PET-OMat-S (machine-learned potential) gives rhombohedral Cr₃Hf₄C₂N₅ (No. 160) an E_form of -1.02 eV atom⁻¹.
r²SCAN+SOC gives Pb_In (next to 6 Cu and 6 In) in monoclinic InCu (No. 12) (1/15 substitution) an electronic density of states near the Fermi level (within about 0.4 eV) of 0.255 states/eV per atom.
PET-OMat-S (machine-learned potential) predicts that hexagonal InZrSc (No. 194) has an E_form of -0.31 eV atom⁻¹.
DFT-LDA predicts that Bi_Sb (site 2 of 3) in trigonal SbS (No. 164) (1/18 substitution) has a calculated electronic gap between occupied and empty levels of 0.000 eV.
r2SCAN meta-GGA gives tetragonal Pd₂HfSi₂ (No. 139) a V/N of 15.6 Å³/atom.
DFT (PBEsol) gives Cᵢ⁰ in tetragonal Pd₄HfCa₃ (No. 123) (32-atom host supercell) an electronic density of states near the Fermi level (within about 0.4 eV) of 0.481 states/eV per atom.
r2SCAN meta-GGA predicts that the (1 0 0) face of monoclinic Au₇Pd₅ (No. 12) (12.8 Å thick) has an electronic density of states near the Fermi level (within about 0.2 eV) of 0.519 states/eV per atom.
DFT (PBEsol) predicts that the (0 0 1) face of monoclinic HoNa₃Cl₆ (No. 14) (10.1 Å thick) (remark: doubtful: the cells may be in different spin or electronic states, so their differences needn't come from the stated change) has an ionization potential of 6.39 eV.
r²SCAN+D3(BJ) gives a 2D sheet of monoclinic Mo₂SSeTe₂ (No. 8) (3-layer) a hole effective mass (harmonic mean over directions) of 1.700 mₑ.
PET-OMat-S (machine-learned potential) gives rhombohedral GaTi₆C (No. 148) a B0 of 119 GPa.
MS2 gives cubic BaPo (barium polonide) (No. 225) a V/N of 45.6 Å³/atom.
HSE06+D3(BJ) gives V_S⁰ (site 2 of 3) in monoclinic Hf₄S₃Se₄Te (No. 6) (24-atom host supercell) (remark: doubtful: the moment doesn't fit the electron count, so bands are partly filled on this k-mesh) a calculated electronic gap between occupied and empty levels of 0.000 eV, a total spin moment per cell of 1.005 Bohr magnetons and a maximum spin magnetic moment on a single atom of 0.178 Bohr magnetons.
DFT (PBEsol) gives trigonal Au₄Y₂Mg₃ (No. 164) a V/N of 20.4 Å³/atom.
vdW-DF2 predicts that the (0 0 1) face of monoclinic K₂MoO₂S₂ (potassium dithiomolybdate) (No. 15) (12.3 Å thick) has an EA of 3.81 eV.
HSE06 hybrid DFT predicts that a slab model of the (001) surface of InCuAu (film thickness ~14 Å, plane indexed on the ordered lattice) has a calculated VBM–CBM gap of 0.00 eV.
DFT (PBEsol) predicts that tetragonal GaIn₄As₄Sb (No. 119) has a G_Hill of 25.84 GPa, an isotropic Young's modulus in the Voigt–Reuss–Hill (VRH) scheme of 66.88 GPa, an elastic stiffness constant C11 of 92.70 GPa, an elastic stiffness constant C12 of 27.70 GPa, an elastic stiffness constant C13 of 42.57 GPa and an elastic stiffness constant C33 of 76.00 GPa.